DFT results

When an O atom (bonded to 1 Ga and 3 Zn; 2.66 Å from the defect) at interstitial H (charge -1; as H on metal; nearest metals Ga at 1.7 Å, Ga at 2.0 Å, Zn at 2.9 Å, Ga at 2.9 Å and Ga at 3.4 Å) in reduced-density amorphous InGaZnO₄ (ρ = 5.53 g cm⁻³) is calculated with DFT (r2SCAN) (remark: such values missed their lab check; a learned potential made the glass; usually not the lowest form at this charge; includes a lasting rearrangement of the glass), the C_Q(¹⁷O) is -1.70 MHz and the η (EFG) is 0.83.
We ran r²SCAN+rVV10 on the etch step (*O)3Zr(OH) + HF(g) → (*O)3ZrF + H2O(g) (HF replacing OH; Zr in place of the reacting Si atom) on α-cristobalite SiO₂(101) slab terminated by 4.9 single Si–OH groups per nm² of surface (1.63 nm² cell) (remark: the saddle covers only a later part of the step) and found that its zero-point correction to the activation barrier (from the start of the path) is -0.02 eV and its transition-state ZPVE relative to that of the separated reactants is 0.13 eV.
We ran harmonic transition-state theory on rev-vdW-DF2 on the reaction N2H4* → NH2NH* + H* on Ru(0001) precovered with 0.6 cymene per nm² (1.59 nm² cell, cymene: p-cymene) (remark: this method missed its lab check on clean surfaces' barriers; any barrier to entering the layer is left out) and found that its log10 of the probability of reaction per impinging gas molecule at 300 °C, provided the layer does not block it is 0.0.
We ran harmonic transition-state theory on r²SCAN+rVV10//rev-vdW-DF2 on dissociation of adsorbed W(C₂H₄) into W* and C₂H₄* on W(110) (remark: the same calculation in rev-vdW-DF2 missed its lab check on barriers) and found that its log₁₀ of the forward rate constant k_f (s⁻¹) at 200 °C is 8.2, its log₁₀ of the forward rate constant k_f (s⁻¹) at 300 °C is 9.1, its log₁₀ of the forward rate constant k_f (s⁻¹) at 400 °C is 9.7 and its log10 of the reverse rate coefficient in s⁻¹ per surface site at 300 °C, for unit coverages of the reacting species is 7.1.
When the C11b MoSi₂ (112)[11̄0] symmetric tilt GB with Ta on Mo sites (2.44 solute atoms per nm²) is calculated with r²SCAN + Landauer transport (remark: this method missed its lab check on pure metals' clean boundaries; may not be converged; sensitive to the cell, as the crystal has few channels), the solute-induced increase in specific grain boundary resistance is 17.6 fΩ m², the resistance-area product is 32.4 fΩ m², the average reflection probability R is 80.8 % and the specific Landauer conductance (per unit area) is 0.02494 ×10¹⁵ S/m².
We ran DFT (r2SCAN) on a Zn atom (neighbours O at 1.94, 1.99, 2.06 and 2.24 Å; H at 1.66 Å; nearest metal Zn at 2.76 Å; 1.66 Å from the defect) at interstitial H (charge 0; as H on metal; nearest metals Zn at 1.7 Å, Zn at 1.8 Å, In at 2.8 Å, Zn at 2.9 Å and Zn at 3.3 Å) in amorphous indium zinc oxide with an atomic In:Zn ratio of 1:2 (remark: a learned potential made the glass; the structure isn't a minimum in HSE06; the isotropic part lacks core polarization; this form is never the stable one in HSE06) and found that its A_iso(⁶⁷Zn) is -18.9 MHz, its principal ⁶⁷Zn HFCC (smallest in magnitude) is -6.2 MHz, its intermediate-magnitude principal component of the zinc-67 hyperfine interaction is -17.8 MHz and its zinc-67 principal hyperfine parameter A of largest magnitude is -32.7 MHz.
We ran rev-vdW-DF2 on an ordered monolayer of the alcohol C18H38O (R-OH → RO* + H*, R = octadecyl, H* on a surface anion) on alpha-phase Al₂O₃ with a clean exposed (0001) plane (2.56 molecules per nm², 1 per cell) (remark: this kind of calculation missed its lab check; such tilts were far too large) and found that its tilt angle of the tails relative to the surface normal is 63 degrees.
We ran rev-vdW-DF2 on AlHCl₂* dissociation to AlHCl* + Cl* on the IrAl(110) surface exposing both Al and Ir (remark: this method missed its lab check) and found that its transition-state level on the energy profile, with the gas-phase reactant as zero is -2.70 eV.
We ran PBEsol + non-self-consistent spin-orbit coupling on rescaled r²SCAN geometries on an unsupported (0001) film with a thickness of 4.12 nm, made of WC (P6̄m2, No. 187) (29 atomic layers, both faces W-terminated, 300 K, current along [11-20]) (remark: not checked against measurements) and found that its Sharvin conductance per width G_Sh/W at a Fermi-level offset of -0.2 eV is 20.5 G₀/nm, its Sharvin conductance per width G_Sh/W at a Fermi-level offset of -0.1 eV is 18.9 G₀/nm, its Sharvin conductance per width G_Sh/W at a Fermi-level offset of +0.1 eV is 15.1 G₀/nm and its Sharvin conductance per width G_Sh/W at a Fermi-level offset of +0.2 eV is 13.4 G₀/nm.
When wurtzite GaN with Ca on 12.5% of the cation sites and Ti on 12.5% of the cation sites (stress-free, one quasi-random Ga36Ca6Ti6N48 cell, lowest unconstrained path found for polarization reversal in 48 formula units) is calculated with r²SCAN+rVV10, the V_TS per cation is 24.58 Å^3, the saddle-point c/a ratio is 1.598 and the calculated E_g (at the transition state) is 1.84 eV.
When GaN (P6₃mc, No. 186) (wurtzite structure, in uniaxial strain normal to (0001), lateral lattice held) is calculated with DFT (r2SCAN), the small-strain longitudinal modulus is 397 GPa.
We ran DD-r²SCAN on lead replacing hafnium (Pb_{Hf}) in m-HfO₂ (net spin 1 μB at charge +1 and 0 μB at charge 0) (remark: the host also self-traps holes; such values missed their lab check) and found that its vertical absorption energy for exciting a valence band electron to the defect at charge +1 is 1.99 eV.
We ran r²SCAN+rVV10 on substitutional Nb_Hf defect at the (100) 180° domain wall of Pca2_1 HfO₂ (with the tetragonal pattern kept and the polar layers in register, charge +1, defect at (0, 0, 0) of the non-polar parent's cell, one defect per 51 Å² of wall) (remark: not checked against measurements; the fixed cell favours places midway through a step; uncorrected for its images' field, which can attract the wall) and found that its binding energy of the defect to the domain wall, positive for attraction is 0.069 eV.
We ran harmonic transition-state theory on rev-vdW-DF2 on splitting of chemisorbed SiBrI into adsorbed SiI and a bromine adatom on Si-terminated WSi₂(112) with the tetragonal structure (remark: this method missed its lab check on barriers) and found that its log₁₀ of the forward rate constant k_f (s⁻¹) at 200 °C is 9.7, its log₁₀ of the forward rate constant k_f (s⁻¹) at 300 °C is 10.2, its log₁₀ of the forward rate constant k_f (s⁻¹) at 400 °C is 10.5 and its log10 of the reverse rate coefficient in s⁻¹ per surface site at 300 °C, for unit coverages of the reacting species is 7.3.
We ran r²SCAN+rVV10 on the reaction N-H* + Hf(NMe2)4 → N-Hf(NMe2)3* + HNMe2 (Hf(NMe2)4 = tetrakis(dimethylamido)hafnium) at a full inhibitor layer of hexafluoroacetylacetone (enol) (bound by Hhfac + NH2* → C5HO2F6* + NH3; 1.7 per nm²), less one molecule per cell, on amorphous Si₃N₄ with 4.3×10¹⁴ cm⁻² NH₂ and 4.3×10¹⁴ cm⁻² NH (1.16 nm² cell) (remark: one patch of a glass that a learned potential made; the slab has a lower form) and found that its shorter of the two reacting H-N distances at the TS is 1.26 angstrom, its longer reacting H–N bond distance at the saddle point is 1.36 angstrom, its shorter of the two reacting Hf-N distances at the TS is 2.23 angstrom and its longer reacting Hf–N bond distance at the saddle point is 2.44 angstrom.
We ran harmonic transition-state theory on r²SCAN+rVV10//rev-vdW-DF2 on SiFCH₃(ads) → CH₃(ads) + SiF(ads) on Ir(111) (remark: the same calculation in rev-vdW-DF2 missed its lab check on barriers) and found that its log₁₀ of the forward rate constant k_f (s⁻¹) at 200 °C is 9.0, its log₁₀ of the forward rate constant k_f (s⁻¹) at 300 °C is 9.5, its log₁₀ of the forward rate constant k_f (s⁻¹) at 400 °C is 9.9 and its log10 of the reverse rate coefficient in s⁻¹ per surface site at 300 °C, for unit coverages of the reacting species is 7.2.
When the gas-phase dissociative ionization e⁻ + RuMeF → RuMe + F⁺ + 2 e⁻ is calculated with r²SCAN-D4//ωB97X-D3(BJ) (remark: not checked against measurements), the thermochemical threshold at 0 K is 22.23 eV.
We ran PBE0-D3(BJ)//ωB97X-D3(BJ) on the vapor-phase ligand metathesis of TaBr₅ with Si₂H₆ giving TaHBr₄ and SiH₃SiH₂Br (remark: not checked against measurements) and found that its ΔH‡(298 K) relative to separated reactants on the singlet surface is 57.6 kJ mol⁻¹.
When the Σ59 (7-13)[11-2] symmetric tilt grain boundary in fluorite CoSi2 is calculated with DFT (r2SCAN) (remark: a lower structure may exist), the minimum Co-Co distance is 2.70 angstrom, the d_min(Co-Si) is 2.18 angstrom and the minimum Si-Si distance is 2.36 angstrom.
When Li₂In (Cmcm, No. 63) (r2SCAN structure, axes c < a < b) is calculated with LAK, the average Fermi velocity is 9.77 ×10⁵ m/s.
We ran HSE06-D3(BJ)//r²SCAN+rVV10 on the etch step (*Ge)2(*GeCl)GeCl → the surface without it + GeCl2(g) (GeCl2 leaving, with its neighbour's Cl) on Ge(100)-(2×1), with one Cl on each dimer atom (1.28 nm² cell) (remark: r2SCAN+rVV10 missed its lab check on barriers; a lower path may exist; for the first to leave a perfect terrace; the products lie above the transition state; the saddle covers only part of the step) and found that its barrier height is 2.86 eV and its effective activation energy E_a,eff (largest uphill climb from any state to a later one, desorption included) is 3.90 eV.
When germanium replacing hafnium (Ge_{Hf}) in ordered Hf₀.₅Zr₀.₅O₂ (Pc, No. 7) (an ordered alloy, in its lowest form at each charge) is calculated with hybrid DFT (HSE06) (remark: not checked against measurements), the lowest eigenvalue of the elastic dipole tensor in charge state -2, with the Fermi level at the VBM (positive for lattice expansion) is 8.8 eV, the middle of the three eigenvalues of the elastic dipole P, charge state q = -2, Fermi level pinned at the VBM, P > 0 for expansion is 13.0 eV and the P_1 in the -2 charge state for E_F = E_v (elastic dipole principal values ordered P_1 ≥ P_2 ≥ P_3, positive for dilatation of the crystal) is 18.0 eV.
When the aqueous half-reaction [MoOF3(HF)(H2O)] + e⁻ ⇌ [MoF4(OH)(H2O)]⁻ is calculated with r²SCAN-D4/SMD//B3LYP-D4 with no outer waters and a literature proton hydration energy (remark: the same calculation in ωB97M-V/SMD missed its lab check; the method's mean absolute error on like measurements is 0.26 V), the standard half-cell reduction potential versus SHE is -0.01 V.
We ran LAK on r²SCAN geometries on Si (Fd-3m) with Ga on 3.12% of the Si sites (1.5×10²¹ cm⁻³) (periodic array of neutral dopants, at the undoped r2SCAN lattice, no spin-orbit coupling) (remark: the same calculation in HSE06 missed its lab check) and found that its calculated doping-induced change in the separation of the host-like conduction and valence band edges is -0.111 eV.